{"formula": "elementary step *Al(CH3)3Br + *MoO2Br → *Al(CH3)2Br + *MoO2(CH3)Br on the Mo(321) surface", "xc": "rev-vdW-DF2", "remark": "this method missed its lab check; the program warned about an electronic state; close to its periodic image, so may depend on the cell's size; the path may rise further; only an estimate, as no saddle converged; further bonds break past the saddle", "E_a relative to separately adsorbed reactants [eV]": 0.37}
{"formula": "reaction Al(CH3CH(CH2)CH3)3Cl* + ScCp2* → Sc(CH3CH(CH2)CH3)Cp2* + Al(CH3CH(CH2)CH3)2Cl* on Al/Sc-terminated Al3Sc(111)", "xc": "RPBE//rev-vdW-DF2", "E_a relative to separately adsorbed reactants [eV]": 1.82}
{"formula": "acac(ads) + CH3CH2OH(ads) → Hacac(ads) + CH3CH2O(ads) on Ru(0001)", "case": "Hacac: acetylacetone (enol), acac: acetylacetonate", "xc": "RPBE//rev-vdW-DF2", "E_a relative to separately adsorbed reactants [eV]": 0.21}
{"formula": "the reaction CH2CH* + O* → CH2C* + OH* on Rh(111)", "xc": "RPBE//rev-vdW-DF2", "E_a relative to separately adsorbed reactants [eV]": 1.15}
{"formula": "*AlH(CH3)2 + *RuCl2(CO)3 → *AlH(CH3)2Cl + *RuCl(CO)3 on Al-terminated RuAl(100)", "xc": "RPBE//rev-vdW-DF2", "remark": "close to its periodic image, so may depend on the cell's size; only an estimate, as no saddle converged", "E_a relative to separately adsorbed reactants [eV]": 0.39}
{"formula": "step acac + O → CH3C(O)CC(CH3)O + OH with all species adsorbed on iridium (211)", "case": "acac: acetylacetonate", "xc": "rev-vdW-DF2", "remark": "this method missed its lab check; a much lower path may exist", "E_a relative to separately adsorbed reactants [eV]": 1.92}
{"formula": "reaction Al(CH3CH(CH2)CH3)2* + TiCpCl3* → Al(CH3CH(CH2)CH3)2Cl* + TiCpCl2* on Al-terminated γ-TiAl(110)", "xc": "rev-vdW-DF2", "remark": "this method missed its lab check; only an estimate, as no saddle converged", "E_a relative to separately adsorbed reactants [eV]": 0.51}
{"formula": "the reaction Al(C2H5)3I* + TiI3* → Al(C2H5)2I* + Ti(C2H5)I3* on Al-terminated Al3Ti(110)", "xc": "optB88-vdW//rev-vdW-DF2", "remark": "the same calculation in rev-vdW-DF2 missed its lab check; the barrier may be too low, as DFT didn't follow the whole path", "E_a relative to separately adsorbed reactants [eV]": 0.54}